baddeleyite-type hafnia, Ni_i, -1 charge state, S = 1/2, symmetry close to C1 by PBEsol on HSE06 geometries (remark: this charge is never the stable one) => combined contribution of all hafnium atoms to the net spin magnetisation 0.30 electrons, combined contribution of all nickel atoms to the net spin magnetisation 0.43 electrons, combined contribution of all oxygen atoms to the net spin magnetisation 0.27 electrons